{"compound": "α-tin(II) oxide", "system": "Hᵢ–Hᵢ pair, charge +2, C1 symmetry, local vibrational mode: the 2nd highest of 6, mainly a stretch of O-H", "method": "r²SCAN", "remark": "the structure may be metastable in r2SCAN", "isotope shift of the harmonic wavenumber (D in place of H at both of the defect's H) [cm-1]": -881.9, "harmonic H/D wavenumber ratio (D in place of H at both of the defect's H)": 1.373, "isotope shift of the harmonic wavenumber (¹⁸O in place of ¹⁶O at an O 0.99 Å from the defect's H) [cm-1]": -10.8}
{"compound": "cubic yttrium sesquioxide", "system": "Si_Y–N_O pair, charge +3, C1 symmetry, local vibrational mode: the 5th highest of 5, shared by the defect's Si and N", "method": "r²SCAN", "remark": "its lab check passed, but had no case like this", "isotope shift of the harmonic wavenumber (¹⁵N in place of ¹⁴N at the defect's N) [cm-1]": -16.1, "isotope shift of the harmonic wavenumber (³⁰Si in place of ²⁸Si at the defect's Si) [cm-1]": -4.2}
{"compound": "fluorite calcium difluoride", "system": "Hᵢ, charge +1, D2h symmetry, local vibrational mode: the highest of 3, an asymmetric F-H-F stretch", "method": "r²SCAN", "remark": "rough, as the stretch pulls hard on its neighbours", "isotope shift of the harmonic wavenumber (D in place of the defect's H) [cm-1]": -467.1, "harmonic H/D wavenumber ratio (D in place of the defect's H)": 1.384}
{"compound": "hexagonal lanthanum sesquioxide", "system": "Si_La, charge +1, nearly C3v symmetry, local vibrational mode: the 3rd highest of 3, mainly a stretch of O-Si", "method": "r²SCAN", "remark": "its lab check passed, but had no case like this", "isotope shift of the harmonic wavenumber (³⁰Si in place of ²⁸Si at the defect's Si) [cm-1]": -9.6}
{"compound": "2H-tungsten(IV) selenide", "system": "Hᵢ–Cl_Se pair, 2H polytype, at the measured lattice, charge -1, Cs symmetry, local vibrational mode: the 3rd highest of 3", "method": "r²SCAN", "isotope shift of the harmonic wavenumber (D in place of the defect's H) [cm-1]": -236.3, "harmonic H/D wavenumber ratio (D in place of the defect's H)": 1.404}
{"compound": "CuAu-type InGaAs₂", "system": "Sn_In–C_As pair, In and Ga in alternate (001) planes (the real alloy is mostly random), charge 0, Cs symmetry, local vibrational mode: the 3rd highest of 3, mainly a stretch of In-C", "method": "r²SCAN", "isotope shift of the harmonic wavenumber (¹³C in place of ¹²C at the defect's C) [cm-1]": -18.9}
{"compound": "molybdenite (moly disulfide)", "space_group": "P6₃/mmc", "system": "Hᵢ–Vac_Mo pair, 2H polytype, at the measured lattice, charge -3, Cs symmetry, local vibrational mode: the 3rd highest of 3, a bend or wag of H across its bond to S", "method": "r²SCAN", "remark": "the structure may be metastable in r2SCAN", "isotope shift of the harmonic wavenumber (D in place of the defect's H) [cm-1]": -178.5, "harmonic H/D wavenumber ratio (D in place of the defect's H)": 1.365, "isotope shift of the harmonic wavenumber (³⁴S in place of ³²S at an S 1.35 Å from the defect's H) [cm-1]": -0.8}
{"compound": "antiferrodistortive strontium titanium trioxide", "system": "Hᵢ–Mg_Ti pair, charge -1, Cs symmetry, local vibrational mode: the highest of 3, mainly a stretch of O-H", "method": "r²SCAN", "remark": "the perfect host has unstable modes in r2SCAN; rough, as the stretch pulls hard on its neighbours", "isotope shift of the harmonic wavenumber (D in place of the defect's H) [cm-1]": -946.6, "harmonic H/D wavenumber ratio (D in place of the defect's H)": 1.373, "isotope shift of the harmonic wavenumber (¹⁸O in place of ¹⁶O at an O 0.97 Å from the defect's H) [cm-1]": -11.6}